Within r2SCAN+rVV10, a shorted capacitor of wurtzite Al0.67Sc0.33N (0001) between Pt(111) electrodes (8 cation planes thick, ordered alloy with zigzag chains of the rarer cation, fcc Pt strained to fit the film, abrupt single-domain model, with Nb in place of the metal of the electrode's first plane at its top interface, polarized toward the top interface, planes counted from the interface that the polarization points away from) (remark: not checked against measurements; an electrode reconstructed) is found to have an out-of-plane polar cation-anion offset in cation plane 7 of 0.49 Å and an out-of-plane polar cation-anion offset in cation plane 8 of 0.53 Å.